crystal & symmetry & system & method & remark & result \\
\hline
sapphire (Al$_2$O$_3$) & - & C atom occupying an Al lattice site next to a C atom occupying an O lattice site, most favourable atomic arrangement for each defect charge & HSE & the supercell may bias an open shell's anisotropy; not checked against measurements & hydrostatic strain-induced shift in formation energy for charge state q = 0 at ΔV/V = -1.5% 70 meV; hydrostatic strain-induced shift in formation energy for charge state q = 0 at ΔV/V = +1.5% -78 meV; formation enthalpy change of the defect in charge state 0 with -2% equibiaxial strain in the (001) plane -156 meV; formation enthalpy change of the defect in charge state 0 with +2% equibiaxial strain in the (001) plane 84 meV; strain-induced shift in formation energy for the lowest-energy defect orientation, uniaxial stress along [100], -1% strain, q = 0 -44 meV; strain-induced shift in formation energy for the lowest-energy defect orientation, uniaxial stress along [100], +1% strain, q = 0 -6 meV \\
gaseous TiFCl3 & - & name: trichlorofluorotitanium & G0W0@ωB97X-D3(BJ)//ωB97X-D3(BJ) & not checked against measurements & vertical ionization energy from occupied level 7 (counted from the HOMO, degenerate levels as one) 16.5 eV; vertical ionization energy from occupied level 8 (counted from the HOMO, degenerate levels as one) 25.2 eV; vertical ionization energy from occupied level 9 (counted from the HOMO, degenerate levels as one) 36.4 eV \\
Mo & Im$\bar{3}$m & zirconium atoms randomly occupying molybdenum lattice sites, defect-to-lattice-site ratio 12.0:100 & GGA-PBEsol & - & density 10.0 g/cm³; volumetric strain with respect to the ideal crystal with an equal number of sites (error bar of at least 0.5 percentage points) 3.6 % \\
non-crystalline In-Ga oxide of metal composition In:Ga = 1:5 & - & O atom (bonded to 2 Ga; 2.85 Å from the defect) at an O vacancy holding one H (charge +1; as H on metal; the missing O was bonded to 1 In and 2 Ga; nearest metals Ga at 1.7 Å, Ga at 1.8 Å, In at 2.6 Å, Ga at 3.3 Å and In at 3.7 Å) & HSE06 on r2SCAN geometries & such values missed their lab check; a learned potential made the glass & nuclear quadrupole coupling constant C_Q of ¹⁷O -6.76 MHz \\
luzonite AlGa$_3$As$_4$ & P$\bar{4}$3m & interstitial K atom, ordered alloy & DD-RSH-CAM & - & nearest-neighbour K–Ga distance, charge state +1 2.73 angstrom \\
CHC(O)CO on Ir(100) & - & - & RPBE//rev-vdW-DF2 & the same calculation in rev-vdW-DF2 missed its lab check & energy of formation from CH$_4$(g), H$_2$O(g) and H$_2$(g) 5.28 eV \\
AlNi & Pm$\bar{3}$m & vacancy-mediated K diffusion, Ni sublattice, paired with V_Ni, rich limits at the elemental references or the onset of spontaneous vacancy formation, other compounds not considered & PBEsol on r2SCAN geometries & the same calculation in r2SCAN missed its lab check; may not be converged with the cell's size; an upper bound; diffusion in real samples may be far faster & Ni-rich activation energy for diffusion via equilibrium vacancies 3.61 eV; Al-rich activation energy for diffusion via equilibrium vacancies 2.49 eV \\
BN & F$\bar{4}$3m & missing B atom next to an interstitial H atom, charge +1, spin 3/2, about C3v symmetry, nucleus: H with 1 N at 1.03 Å, part of the defect, 2.04 Å from the atom with the most spin & HSE & a state with opposed spins is lower; not HSE06's ground state & eigenvalue of A(¹H) closest to zero 6.39 MHz; intermediate-magnitude principal value of the ¹H hyperfine tensor -7.65 MHz; ¹H HFC A$_{zz}$ (principal value of largest magnitude) -7.65 MHz \\
Cl-covered Ge(001)-2×1 & - & reaction GeCl2(g) + Cl* → GeCl3* (insertion in a surface bond) at a surface Ge atom, 2.56 nm² cell & RPBE//r2SCAN+rVV10 & not checked against measurements & pre-reaction adsorption energy, negative when bound 0.16 eV; product energy referenced to the separated reactants 0.51 eV \\
polar orthorhombic (Pca21) ZrO2 with Lu on 6.25% of the cation sites and compensating vacancies on 1.56% of the O sites & - & (111) film at -2% biaxial strain, one quasi-random Zr30Lu2O63 cell, uniform polarization reversal through the tetragonal structure & DFT-LDA & the same calculation in r2SCAN+rVV10 missed its lab check; probably an upper bound; real films switch at far lower fields & intrinsic E$_c$ from the steepest slope of the path (forward) 10.3 MV/cm; homogeneous-switching coercive field from the path's steepest slope, backward 9.3 MV/cm \\
HfO$_2$/SiO$_2$ (IL)/Si(001) & - & Si atom (bonded to 2 O at 1.65 to 1.68 Å with an angle of 101°; 2.9 Å from the defect's centre; 2.0 Å into the amorphous SiO2 from the Si/SiO2 interface at the channel's lower face) at an O vacancy (charge 0; 2.5 Å into the amorphous SiO2 from the Si/SiO2 interface at the channel's lower face) in a stack & HSE & one small model of the interface; atoms move off their sites & Si IAO charge (ground state) 0.96 e \\
amorphous In-Ga-Zn-O (In:Ga:Zn = 2:1:1) & - & In atom (bonded to 5 O; to 6 O without the defect; 3.88 Å from the defect) at an O vacancy (charge +2; the missing O was bonded to 1 In and 2 Ga; nearest metals Ga at 1.7 Å, Ga at 2.2 Å, In at 2.3 Å, Zn at 3.1 Å and In at 3.3 Å) & LAK on r2SCAN geometries & such values missed their lab check, which had only other elements; a learned potential made the glass; includes a lasting rearrangement of the glass; the sign means little, as η is near 1 & C_Q(¹¹⁵In) 278 MHz \\
gas-phase dissociative electron attachment e⁻ + MgCl(OtBu) → Mg(OtBu) + Cl⁻ & - & - & CCSD(T)//ωB97X-D3(BJ) & not checked against measurements & E$_{th}$ (thermochemical, 0 K) 1.27 eV \\
Pb2ZrTiO6 & R3m & interstitial K & HSE & this charge state isn't settled & nearest-neighbour K–O distance, charge state +1 2.37 angstrom; nearest-neighbour K–O distance, charge state 0 2.40 angstrom; nearest-neighbour K–O distance, charge state -3 2.51 angstrom \\
non-crystalline In-Ga oxide of metal composition In:Ga = 2:1 & - & O atom (bonded to 3 In and 1 Ga; 3.71 Å from the defect) at interstitial H (charge -1; as a hydroxyl; nearest metals In at 2.8 Å, In at 2.8 Å, In at 3.0 Å, In at 3.0 Å and In at 3.2 Å) & r²SCAN & not checked against measurements; a learned potential made the glass; metals trap two of the electrons, and in HSE06 such forms are almost never as stable as charge +1; includes a lasting rearrangement of the glass; without the cell's charged background, about 0.2 eV higher per unit of positive charge; with the core hole its sign may differ & initial-state oxygen 1s core-electron binding energy minus its mean value in the film without defects -0.09 eV; O 1s binding energy shift without final-state effects, relative to the same atom in the absence of the defect -0.09 eV \\
cubic InP & F$\bar{4}$3m & Mg atom occupying an In lattice site next to a missing P atom, charge +1, spin 1/2, about C3v symmetry, nucleus: In with 4 P at 2.55 to 2.59 Å, 4.03 Å from the atom with the most spin, mean of 3 alike & DD-PBE0 on HSE06 geometries & this charge is never the stable one; the isotropic part lacks core polarization & isotropic part of the ¹¹⁵In hyperfine interaction 29.1 MHz; axial hyperfine parameter b for indium-115 (with A∥ = a + 2b) 2.84 MHz \\
non-crystalline Ga-Zn oxide of metal composition Ga:Zn = 1:2 & - & O atom (bonded to 1 Ga and 2 Zn at 1.82 to 2.00 Å), sample 3, generated by quenching, no defect introduced & LAK on r2SCAN geometries & such values missed their lab check; a learned potential made the glass & nuclear quadrupole coupling constant C_Q of ¹⁷O -4.35 MHz \\
Ta$_5$N$_6$ & P6$_3$/mcm & Mo atom occupying a Ta lattice site, most favorable crystallographically distinct site & optB86b-vdW on r2SCAN geometries & not checked against measurements & solution energy of Mo relative to bulk Mo and bulk Ta 1.44 eV \\
sphalerite-type CdTe & - & Ru atom occupying a Cd lattice site, charge state +2 & r²SCAN & such values missed their lab check, which had only other elements & Te 3d E$_B$(defective) − E$_B$(pristine) in the initial-state picture for an atom 2.5 Å from the defect centre 1.15 eV; mean initial-state Te 3d binding energy shift of 3 atoms at 2.6 Å from the defect centre, relative to the pristine crystal 1.14 eV; mean initial-state Cd 3d binding energy shift of 12 atoms at 4.6 Å from the defect centre, relative to the pristine crystal 0.54 eV \\
HfO$_2$ in the tetragonal P42/nmc phase with 9.38% aluminum and 9.38% vanadium substitution on the cation sublattice & - & σ = 0, single SQS configuration, Hf$_{26}$Al$_3$V$_3$O$_{64}$ & r2SCAN+rVV10 & not checked against measurements; the tetragonal cell is distorted, and is tetragonal only on average & shortest pseudocubic lattice parameter 4.996 angstrom; pseudocubic lattice parameter b$_{pc}$, with a$_{pc}$ ≤ b$_{pc}$ ≤ c$_{pc}$ 5.021 angstrom; maximum pseudocubic lattice parameter 5.243 angstrom \\
alpha-Ga$_2$O$_3$ & - & As atom occupying an O lattice site, defect charge +5, off-center As resembling an interstitial next to a vacancy, scattering by free carriers excluded, mean over crystal directions & HSE06 (partly with r2SCAN force constants) + T-matrix and Boltzmann transport & the same calculation in r2SCAN missed its lab check on dopants that give free carriers; the defect's scattering is probably a little low; rough, as it's largely extrapolated to long waves; rough, as a distortion around the defect is nearly unstable & phonon thermal conductivity at 300 K and a defect density of 1 × 10²¹ cm⁻³ 3.06 W m⁻¹ K⁻¹ \\
the aqueous cleavage of the Sc-O bond of ScCl2(H2O)-OSc(OH)2(H2O) (a cluster model of Sc2O3) by HF with H3O⁺ & - & 3 further explicit waters, etchant at 1 mol/L, its parts already together, a path on which the metal first binds the new group & r2SCAN-D4/SMD//B3LYP-D4 & this method missed its lab check; includes the metal's uptake of water; the metal may hold too few waters; forms with a further bridge, which can be much lower, were left out & free energy of the pre-reaction complex with respect to the isolated reactants at 25 °C -158.1 kJ mol⁻¹; first transition-state free energy referenced to the reactants at infinite separation (scandium–fluorine bond formation, 25 °C) -130.3 kJ mol⁻¹; Gibbs free energy of the intermediate (bond intact, new non-water ligand on the metal) relative to the separated reactants at 25 °C -181.0 kJ mol⁻¹; Gibbs energy at 25 °C of the second transition state, where the scandium–oxygen bond breaks, referenced to infinitely separated reactants -139.2 kJ mol⁻¹; Gibbs free energy of the product complex relative to the separated reactants at 25 °C -174.6 kJ mol⁻¹ \\
the product complex of the gas-phase protolysis Co(EtCp)2 + HCl → Co(EtCp)Cl + EtCpH & - & doublet; EtCpH: 1-ethylcyclopentadiene & PBE0-D3(BJ)//ωB97X-D3(BJ) & not checked against measurements & enthalpy minus the summed enthalpies of the isolated reactants, all at 298 K -32.9 kJ mol⁻¹ \\
C diffusion along the coincidence interface of Rh(111) with Ti(0001) & - & matched at 16:13 surface cells, rotated by 13.9°, Ti strained by 1.6% and 1.6% & r²SCAN & this method missed its lab check; an idealized interface; metastable, as the host can rebuild around the defect; the defect probably lies lower away from the interface & activation energy Q for diffusion parallel to [$\bar{1}$01], incl. any defect formation 0.77 eV; activation energy Q for diffusion parallel to [1$\bar{2}$1], incl. any defect formation 0.77 eV; activation energy difference relative to bulk diffusion, along the easiest direction -0.84 eV; difference between grain-boundary and bulk activation energies plus segregation energy (lowest-barrier direction) -1.43 eV \\
ZB GaAs & - & Ga-on-As antisite next to a Te atom occupying an As lattice site, most favourable atomic arrangement for each defect charge & r²SCAN & - & ε(0/-) − E$_v$ 0.35 eV; dε(0/-1)/dP, referenced to the VBM 3 meV/GPa; linear pressure coefficient of E$_{CBM}$ − ε(0/-1) 107 meV/GPa \\
bare (100) face of Si$_{0.5}$Ge$_{0.5}$ reconstructed into a p(2×2) pattern of tilted dimers & - & one impact of a neutral 50 eV Ar atom, 75° from the surface normal, b = 1.37 Å from Ge (1.4 Å below top) and b = 1.78 Å from Si (0.9 Å below top), T$_{slab}$ = 0 K & r2SCAN molecular dynamics & not checked against measurements; one trajectory, not a mean & angle of emergence of the backscattered Ar from the normal 72 degrees; change in flight direction of the Ar projectile on reflection 33 degrees \\
amorphous InGaZnO$_4$ surface with 6.9 OH groups per nm² & - & band of the In-O stretch of OH bonded to Ga and In (mixed with the Ga-O stretch of OH bonded to Ga and In; one mode per cell) at the reacting site after the step O-H* + AlMe3 → O-AlMe2* + CH4, in-plane cell area of 1.2 nm² & GGA-PBEsol & such values missed their lab check in r2SCAN+rVV10; one small patch, and a learned potential made the glass; the product may have lower forms; less sure, as it couples to atoms that were held & vibrational frequency in the harmonic approximation 447 cm⁻¹ \\
wurtzite AlN & - & Ca atom occupying an Al lattice site next to a missing N atom, charge state 0 & r²SCAN & the vacancy's electrons may be shared out unevenly & mean net Bader charge of 2 aluminum atoms located 2.4 Å from the center of the defect (algebraically lower of 2 site types there) 1.81 e; Bader charge of one Al atom 2.4 Å from the defect center (higher value of the 2 types at that distance) 2.00 e; N Bader charge averaged over 3 atoms located 2.7 Å from the center of the defect -2.31 e; N Bader charge (one atom, 2.8 Å from the defect center) -2.39 e; N Bader charge averaged over 4 atoms located 3.2 Å from the center of the defect -2.40 e; Al Bader charge averaged over 2 atoms located 3.3 Å from the center of the defect 2.40 e \\
aqueous cleavage of the Ge-Ge bond of GeH2-Ge on an edge of a ten-atom cage cut from germanium and capped with H, as on a (100) face (a cluster model of germanium) by F⁻ & - & 3 extra explicit H2O, [etchant] = 1 M, direct route, no adduct & ωB97M-V/SMD//B3LYP-D4 & this method missed its lab check & electronic energy of the reactant complex relative to the isolated reactants -33.4 kJ mol⁻¹; electronic energy of the first intermediate relative to the separated reactants (with the bond broken and a new group on the center) 65.9 kJ/mol; electronic energy of IM2 (bond cleaved, new group attached to the centre) with respect to the isolated reactants 65.6 kJ mol⁻¹; E$_{elec}$ of the Ge–F cleavage/H-transfer transition state TS3 relative to the sum of the isolated reactant energies 98.3 kJ mol⁻¹; relative electronic energy of the product complex (separated reactants set to zero) 28.8 kJ mol⁻¹ \\
single adsorbed gold atom on (110)-oriented tungsten strained 3% in biaxial tension & - & - & r2SCAN+rVV10 & - & d$_{min}$(adatom–W) at the lowest-energy adsorption site 2.69 angstrom; height above the topmost atom of the clean surface at the most stable adsorption site 2.03 angstrom; q$_{Bader}$ at the most stable adsorption site -0.59 e; adatom local spin magnetic moment, magnitude, by Hirshfeld analysis at the energetically most favorable site 0.00 μ_B \\
SnO$_2$(110) (rutile, fluorinated, F coverage 9.3 nm⁻²) & - & reaction Sn(NH2)2* + 2 F* → Sn vacancy + SnF2(NH2)2(g) at a top Sn atom (originally bonded to 5 O and 1 F), surface area of 1.29 nm² per cell & RPBE//r2SCAN+rVV10 & not checked against measurements; a state may be metastable; sensitive to the slab's thickness & etch product desorption energy 0.49 eV \\
non-crystalline Ga-Zn oxide of metal composition Ga:Zn = 5:1 & - & Ga atom (bonded to 5 O; 3.19 Å from the defect) at an O vacancy with one H 2.4 Å away (charge -1; as H on metal; the missing O was bonded to 3 Ga; the metals nearest to the vacant site are Ga at 1.5 Å, Ga at 1.7 Å, Ga at 2.1 Å, Ga at 3.1 Å and Zn at 3.4 Å) & r²SCAN & not checked against measurements; a learned potential made the glass; metals trap two of the electrons; without the cell's charged background, about 0.2 eV higher per unit of positive charge; with the core hole its sign may differ & initial-state gallium 1s core-electron binding energy minus its mean value in the film without defects 0.11 eV; Ga 1s binding energy shift without final-state effects, relative to the same atom in the absence of the defect 0.03 eV \\